First-principles data

PtNiGeSi (space group Pm), Co at the Pt position (next to 2 Ge, 2 Ni, 2 Pt and 4 Si), substituted fraction x = 1/8 by r2SCAN (remark: doubtful: it includes the strain energy of another functional's geometry) → substitutional energy 0.80 eV
TiVO4 (010) (space group Pc), film thickness 4.6 Å by PBE → electron affinity χ 4.98 eV
InAl2P2As (space group P3m1), neutral O interstitial defect, 24-atom simulation cell, with respect to the elemental phases by r2SCAN (remark: doubtful: it includes the strain energy of another functional's geometry) → ΔEf -2.27 eV
4H-Cu (space group P63/mmc), (0001) surface, 10.3 Å film by PW91 (remark: doubtful: it includes the strain energy of another functional's geometry) → E_surf 1.23 J/m2 [expt.: Cu (Fm-3m): mean surface energy = 1.65 J/m² (solid-vapour)]
Ga3PAs2 (space group P63mc) by PBEsol → cell volume per atom 21.8 A^3/atom
LiMg2Ag (110) (space group Fm-3m), film thickness 7.1 Å by PBE → E_surf 0.79 J/m2
antifluorite Ca2Si (111), film thickness 8.3 Å by HSE06@PBE → valence band maximum below the vacuum level 3.08 eV
VNbN2 (space group P3m1) by PET-OMAD-S (machine-learned potential) → E_form -0.93 eV atom⁻¹